HISS run on monoclinic HfO2 (space group P21/c), La on Hf's site next to a vacancy of O, on the O site with 3 Hf neighbours at a mean 2.08 Å, net spin 0 μB at charge +1 and 1 μB at charge 0 finished: mass-weighted structural difference ΔQ = (Σ m_i ΔR_i²)^½ between charge states +1 and 0 = 3.41 amu^½ Å, largest shift in atomic position between the relaxed +1 and 0 charge states = 0.33 angstrom
HSE06 run on alpha-quartz SiO2 (space group P3221), Hf on Si's site next to interstitial H, net spin 1 μB at charge 0 and 0 μB at charge -1, in a metastable form at charge -1 (remark: one charge is never the lowest (negative U)) finished: mass-weighted structural difference ΔQ = (Σ m_i ΔR_i²)^½ between charge states 0 and -1 = 6.30 amu^½ Å, largest shift in atomic position between the relaxed 0 and -1 charge states = 0.86 angstrom
r2SCAN run on β-silicon nitride, titanium interstitial defect, total magnetic moment 2 μB for q = +2 and 3 μB for q = +1 finished: mass-weighted structural difference ΔQ = (Σ m_i ΔR_i²)^½ between charge states +2 and +1 = 0.63 amu^½ Å, largest shift in atomic position between the relaxed +2 and +1 charge states = 0.04 angstrom
r2SCAN run on c-silicon, niobium interstitial defect, total magnetic moment 3 μB for q = +2 and 2 μB for q = +1 finished: mass-weighted structural difference ΔQ = (Σ m_i ΔR_i²)^½ between charge states +2 and +1 = 0.82 amu^½ Å, largest shift in atomic position between the relaxed +2 and +1 charge states = 0.05 angstrom